Computed values

| Compound | Symmetry | System | Functional | Hole eff. mass (directional harmonic avg.) [mₑ] | expt. |
|---|---|---|---|---|---|
| strontium hydride (SrH$_2$) | #225 | - | DFT (PBE) | 0.355 | - |
| cuprous oxide (Cu$_2$O) | #224 | +1% biaxial strain in the (001) plane, other dimensions held | MS2 | 0.347 | unstrained Cu2O (Pn-3m): hole mass 0.56 m_e |
| wurtzite cadmium sulfide | - | at 3 GPa | DFT (r2SCAN) | 0.385 | CdS (P63mc) at ambient pressure: hole mass 0.8 m_e (300 K) |
| SrMg$_2$N$_2$ | #164 | on the lattice of CaMg2N2 | MS2 | 0.502 | - |